crystal; symmetry; system; method; result
Li8Pt; I4/mmm, No. 139; (001)-plane biaxial strain: -1.2%; PET-OMAD-S (machine-learned potential); "energy difference ΔE with respect to the unstrained lattice 0.591 meV per atom; average in-plane stress (tensile positive) -0.466 GPa"
NO3Sr2Ta; Immm, No. 71; pressurized to 2 GPa; HSE; "unit cell dimension a 3.987 Å; b-axis length 4.037 Å; c lattice constant 12.59 Å; density ρ 6.856 g/cm^3; average nearest-neighbour interatomic distance 2.133 Å; shortest bond length from Sr to its first coordination sphere 2.442 Å"